Simulation summary

* Ti8Al2CN5 in P-3m1: DFT-r2SCAN density of states within about 0.4 eV of the Fermi level 0.323 states/eV per atom
* Hf2 Mg1 Ni9 in C2/m, monoclinic: DFT-r2SCAN density of states within about 0.4 eV of the Fermi level 0.877 states/eV per atom, spin polarisation near the Fermi level -26.42 %, largest spin moment on one atom 0.345 μB
* TaMo3S7Se in P3m1, Cl substituting for Se, 1 in 4: GFN1-xTB (tight binding) density of states within about 0.4 eV of the Fermi level 0.357 states/eV per atom
* YAl4Sn in F-43m: DFT (LDA) density of states within about 0.4 eV of the Fermi level 0.602 states/eV per atom
* Mg6 Ti1 Y1 in P4/mmm, tetragonal: rVV10 (remark: doubtful: the run may have ended in a false, metastable or unconverged electronic or spin state) density of states within about 0.4 eV of the Fermi level 0.968 states/eV per atom, largest spin moment on one atom 0.001 μB
* Al2 B6 Sc1 in P6/mmm, hexagonal, Al(B)× center, supercell of 54 atoms: HLE17 density of states within about 0.4 eV of the Fermi level 0.163 states/eV per atom
* FeIr3 in Pm-3m, Mo substituting for Fe, 25% Mo: HISS density of states within about 0.4 eV of the Fermi level 0.452 states/eV per atom, spin polarisation near the Fermi level 10.35 %, net spin moment of the cell 13.07 μB, largest spin moment on one atom 3.771 μB
* Ir3 Mg1 Zr2 in P4/mmm, tetragonal, Ru(Ir) center (next to 6 Ir, 4 Mg and 4 Zr), 1/12 substitution: DFT-PBEsol density of states within about 0.4 eV of the Fermi level 0.492 states/eV per atom
* Hf2 N5 Nb1 Zr2 in C2, monoclinic: DFT-PBEsol density of states within about 0.4 eV of the Fermi level 0.347 states/eV per atom
* Hf6RuGa2 in P-62m, neutral Hf-on-Ga antisite, 27-atom cell: DFT-r2SCAN density of states within about 0.4 eV of the Fermi level 0.887 states/eV per atom
* S7 Se1 V2 W2 in P1, triclinic: HSE06+D3(BJ) density of states within about 0.4 eV of the Fermi level 0.104 states/eV per atom, spin polarisation near the Fermi level -44.69 %, largest spin moment on one atom 1.030 μB
* Pd5Ag7 in C2/m: DFT-PBEsol density of states within about 0.4 eV of the Fermi level 0.478 states/eV per atom
* SrAgIn in P31m: DFT-r2SCAN density of states within about 0.4 eV of the Fermi level 0.554 states/eV per atom
* C2 Ta3 Zn1 in P63/mmc, hexagonal, B(C) center, 1/16 substitution: DFT-PBEsol density of states within about 0.4 eV of the Fermi level 0.374 states/eV per atom
* Bi2 Ru1 Sc6 in P-62m, hexagonal: DFT (LDA) density of states within about 0.4 eV of the Fermi level 1.061 states/eV per atom
* TiAgCuAl9 in P4mm, neutral Al vacancy (next to 8 Al, 2 Cu and 2 Ti), 24-atom cell: DFT-HSE06 density of states within about 0.4 eV of the Fermi level 0.382 states/eV per atom